{"compound": "tantalum(IV) oxide", "space_group": "I41/a", "system": "at a temperature of 300 K", "method": "DFT (r2SCAN)", "frequency below which phonons contribute 50% of κL in 100 nm grains [cm⁻¹]": 83, "frequency below which phonons contribute 90% of κL in 100 nm grains [cm⁻¹]": 249}